Relaxed structures from a DFT study of the reaction Ir(CH2CHCHCH2)(Cp)* → Ir(CH2CHCHCH2)* + (Cp)* on Ir(111) precovered with 5.6 NH per nm²

They can include metastable forms and reference structures, such as a clean host or a free molecule. Learned potentials proposed many of the starting structures, and made any amorphous part.

A slab (H9Ir150N9), relaxed in rev-vdW-DF2 with the first 100 atoms held:
168
Lattice="13.643 0 0 -6.8215 11.8152 0 0 0 32.5" pbc="T T F"
Ir 1.364 0.788 6
Ir 4.093 0.788 6
Ir 6.821 0.788 6
Ir 9.55 0.788 6
Ir 12.279 0.788 6
Ir 0 3.151 6
Ir 2.729 3.151 6
Ir 5.457 3.151 6
Ir 8.186 3.151 6
Ir 10.914 3.151 6
Ir -1.364 5.514 6
Ir 1.364 5.514 6
Ir 4.093 5.514 6
Ir 6.822 5.514 6
Ir 9.55 5.514 6
Ir -2.729 7.877 6
Ir 0 7.877 6
Ir 2.729 7.877 6
Ir 5.457 7.877 6
Ir 8.186 7.877 6
Ir -4.093 10.24 6
Ir -1.364 10.24 6
Ir 1.364 10.24 6
Ir 4.093 10.24 6
Ir 6.822 10.24 6
Ir 0 0 8.228
Ir 2.729 0 8.228
Ir 5.457 0 8.228
Ir 8.186 0 8.228
Ir 10.914 0 8.228
Ir -1.364 2.363 8.228
Ir 1.364 2.363 8.228
Ir 4.093 2.363 8.228
Ir 6.822 2.363 8.228
Ir 9.55 2.363 8.228
Ir -2.729 4.726 8.228
Ir 0 4.726 8.228
Ir 2.729 4.726 8.228
Ir 5.457 4.726 8.228
Ir 8.186 4.726 8.228
Ir -4.093 7.089 8.228
Ir -1.364 7.089 8.228
Ir 1.364 7.089 8.228
Ir 4.093 7.089 8.228
Ir 6.821 7.089 8.228
Ir -5.457 9.452 8.228
Ir -2.729 9.452 8.228
Ir 0 9.452 8.228
Ir 2.729 9.452 8.228
Ir 5.457 9.452 8.228
Ir 0 1.575 10.456
Ir 2.729 1.575 10.456
Ir 5.457 1.575 10.456
Ir 8.186 1.575 10.456
Ir 10.914 1.575 10.456
Ir -1.364 3.938 10.456
Ir 1.364 3.938 10.456
Ir 4.093 3.938 10.456
Ir 6.822 3.938 10.456
Ir 9.55 3.938 10.456
Ir -2.729 6.301 10.456
Ir 0 6.301 10.456
Ir 2.729 6.301 10.456
Ir 5.457 6.301 10.456
Ir 8.186 6.301 10.456
Ir -4.093 8.665 10.456
Ir -1.364 8.665 10.456
Ir 1.364 8.665 10.456
Ir 4.093 8.665 10.456
Ir 6.821 8.665 10.456
Ir -5.457 11.027 10.456
Ir -2.729 11.027 10.456
Ir 0 11.027 10.456
Ir 2.729 11.027 10.456
Ir 5.457 11.027 10.456
Ir 1.364 0.788 12.684
Ir 4.093 0.788 12.684
Ir 6.821 0.788 12.684
Ir 9.55 0.788 12.684
Ir 12.279 0.788 12.684
Ir 0 3.151 12.684
Ir 2.729 3.151 12.684
Ir 5.457 3.151 12.684
Ir 8.186 3.151 12.684
Ir 10.914 3.151 12.684
Ir -1.364 5.514 12.684
Ir 1.364 5.514 12.684
Ir 4.093 5.514 12.684
Ir 6.822 5.514 12.684
Ir 9.55 5.514 12.684
Ir -2.729 7.877 12.684
Ir 0 7.877 12.684
Ir 2.729 7.877 12.684
Ir 5.457 7.877 12.684
Ir 8.186 7.877 12.684
Ir -4.093 10.24 12.684
Ir -1.364 10.24 12.684
Ir 1.364 10.24 12.684
Ir 4.093 10.24 12.684
Ir 6.822 10.24 12.684
Ir 8.183 0.002 14.844
Ir 2.734 0.003 14.905
Ir 10.918 0.003 14.93
Ir 13.638 0.002 14.91
Ir -1.36 2.362 14.862
Ir 1.366 2.357 14.922
Ir 4.086 2.357 14.873
Ir 6.827 2.362 14.926
Ir 9.548 2.359 14.933
Ir -2.728 4.727 14.924
Ir -0.011 4.723 14.905
Ir 2.732 4.729 14.905
Ir 5.458 4.72 14.904
Ir 8.188 4.727 14.85
Ir -4.086 7.096 14.925
Ir -1.37 7.093 14.86
Ir 1.354 7.092 14.893
Ir 4.094 7.095 14.895
Ir 6.825 7.098 14.912
Ir -5.462 9.46 14.928
Ir -2.727 9.453 14.857
Ir 2.727 9.453 14.919
Ir 5.447 9.451 14.873
Ir -1.358 11.811 14.931
Ir -0.015 9.439 14.967
Ir 5.449 1.593 17.119
Ir 8.181 1.587 17.146
Ir 10.926 1.581 17.119
Ir -1.361 3.922 17.113
Ir 6.83 3.947 17.13
Ir 1.371 4.026 17.064
Ir 4.093 3.992 17.139
Ir 9.543 3.954 17.132
Ir -2.725 6.287 17.134
Ir -0.002 6.266 17.139
Ir 5.464 6.271 17.065
Ir 1.383 8.657 17.142
Ir -5.449 11.047 17.118
Ir -2.689 10.991 17.101
Ir 0.009 11.041 17.141
Ir 5.421 10.991 17.111
Ir 2.722 11.074 17.134
Ir 2.735 1.595 17.242
Ir 2.741 6.27 17.165
Ir 8.184 6.357 17.172
Ir 6.857 8.648 17.157
Ir -4.151 8.661 17.171
Ir 4.107 8.655 17.235
Ir -0.004 1.587 17.256
Ir -1.292 8.697 17.323
N 8.184 0.013 18.419
N 4.164 2.438 18.421
N 12.206 2.407 18.444
N 8.185 4.755 18.394
N -1.347 6.991 18.426
N 2.692 7.831 18.439
N -2.814 9.484 18.427
N 5.54 9.465 18.434
N 1.371 0.733 18.466
H 8.184 0.016 19.443
H 4.198 2.465 19.444
H 8.186 4.751 19.417
H -1.341 6.945 19.45
H 1.37 0.729 19.491
H 12.171 2.433 19.468
H 2.699 7.811 19.463
H -2.847 9.503 19.451
H 5.563 9.469 19.459
